ZrSSe in P2/m, sheet, 3 layers | vdW-DF | effective mass of electrons 0.41 m₀